First-principles data

LaPtBN (P4/nmm) / MACE-MPA-0 (machine-learned potential) / bulk modulus 141 GPa
Lu2RuNi3 (R-3m) / DFT-PBEsol / bulk modulus 159 GPa
rhombohedral TiSHI (R3m) / rVV10 / bulk modulus 47 GPa
rhombohedral InAlS3 (R3c) / PET-OMAD-S (machine-learned potential) / bulk modulus 86 GPa
tetragonal Y3ScIr4 (P4/mmm) / PET-OMat-S (machine-learned potential) / bulk modulus 136 GPa
RhPt3B4 (C222) / PET-OMat-S (machine-learned potential) (remark: doubtful: the cell is unstable against strain in DFT) / bulk modulus 180 GPa
Al3InP4 (Cm) / PET-OMAD-S (machine-learned potential) / bulk modulus 78 GPa
tetragonal ordered Cd0.75Mg0.25Te (P-4m2) / DFT-PBEsol / bulk modulus 40 GPa
monoclinic AuSbTe (C2/c) / DFT-PBEsol / bulk modulus 38 GPa
MgSeO4 (I-4) / DFT-PBEsol / bulk modulus 12 GPa
Mo2Ru3Ir2Rh (Amm2) / DFT-PBEsol / bulk modulus 343 GPa
tetragonal ScTiPd2 (P4/mmm) / DFT-PBEsol / bulk modulus 135 GPa
hexagonal Li6AsBi (P-6m2) / DFT-PBEsol / bulk modulus 30 GPa
tetragonal LaSc2Mg3 (P4/mmm) / PET-OMat-S (machine-learned potential) (remark: doubtful: it relaxed to a cell whose proportions differ from the given one's by over 8%) / bulk modulus 41 GPa
trigonal AlSiO3 (P-31m) / HISS / bulk modulus 177 GPa
orthorhombic TiMo2Ga9 (Fmmm) / DFT-HSE06 (remark: doubtful: the cell is unstable against strain in DFT) / bulk modulus 139 GPa
trigonal ordered Ga0.5Al0.5As0.5Sb0.5 (P3m1) / DFT-PBEsol / bulk modulus 61 GPa
orthorhombic Al3P2As (Imm2) / PET-OMat-S (machine-learned potential) / bulk modulus 77 GPa
monoclinic La2Rh2Ag (P2/m) / DFT-HSE06 / bulk modulus 76 GPa
monoclinic Cs2SrMg2S4 (C2/m) / SevenNet-l3i5 (machine-learned potential) / bulk modulus 24 GPa
Cu3NbSe3Te (R3m) / DFT-PBEsol / bulk modulus 40 GPa
Hf2FePd9 (P-3m1) / DFT-PBEsol (remark: not the ground state) / bulk modulus 200 GPa
orthorhombic ordered Cd0.6Zn0.4Te (Imm2) / PET-OMat-S+D3(BJ) (machine-learned potential) / bulk modulus 42 GPa
orthorhombic CaAuAg (Imm2) / DFT-PBEsol / bulk modulus 70 GPa
orthorhombic Zr2Nb2CN3 (Cmmm) / MACE-MPA-0 (machine-learned potential) / bulk modulus 270 GPa
tetragonal CuAl5 (I4/mcm) / PET-MAD-S 1.6 (machine-learned potential) / bulk modulus 92 GPa
orthorhombic HfTaNb (Imma) / PET-MAD-S 1.6 (machine-learned potential) / bulk modulus 124 GPa
tetragonal TiTaSb (I4/mmm) / HSE03 / bulk modulus 141 GPa
monoclinic Na3Ag2AuF6 (C2/m) / DFT-r2SCAN / bulk modulus 45 GPa
hexagonal ordered NaBeSb0.5As0.5 (P-6m2), 1/1 SL / PET-MAD-S 1.6 (machine-learned potential) / bulk modulus 38 GPa
orthorhombic Ga2AlNP2 (Imm2) / PET-OMAD-S+D3(BJ) (machine-learned potential) / bulk modulus 112 GPa
SrSiN2 (I-42d) / DFT-PBEsol / bulk modulus 139 GPa